Computed values

Within r²SCAN+rVV10, CaBiI [P21/m] is found to have a total magnetic moment per atom of 0.00 μ_B/atom.
Within r²SCAN+rVV10, Bi4Pd4Zr3 [Amm2] is found to have an E_f of -0.59 eV atom⁻¹.
RhAlO3 [R-3] was studied in r2SCAN, where its optical permittivity ε_opt equals 5.85, its lowest optical phonon frequency at Γ equals 242 1/cm, its max. Gamma-point phonon frequency (incl. LO/TO splitting) equals 742 1/cm and its mean polar phonon frequency equals 462 1/cm.
CdBaSb2 [I4/mmm] was studied in r²SCAN with spin-orbit coupling, where its E_inv (r2SCAN, negative for inverted bands) equals 0.35 eV.
Y2MgZrSb2 [P-4m2] was studied in r2SCAN, where its maximum local magnetic moment equals 0.44 Bohr magnetons, its volume magnetization μ0M equals 0.00 T, its absolute spin polarisation at the Fermi level equals 0.0 % and its lowest energy among non-FM spin configurations, referenced to FM equals -24.6 meV per magnetic atom.
Within at 1064 nm, r²SCAN carried to HSE06's gap by Miller's rule, wurtzite GaN [P63mc] (wavelength: 1064) is found to have an effective nonlinear optical coefficient at 1064 nm maximized over phase-matching directions of 0.00 pm/V, a d_eff²/n³ for phase-matched SHG at 1064 nm of 0.00 pm²/V², a d_powder(1064 nm) of 1.83 pm/V and a largest nonlinear optical coefficient d at 1064 nm with all waves polarised in the same direction of 2.75 pm/V.
BaAu4 [Cmcm] was studied in r2SCAN, where its E_f equals -0.53 eV atom⁻¹.
Within r2SCAN, K2PdTe2 [Immm] is found to have an optical permittivity ε_opt of 6.79.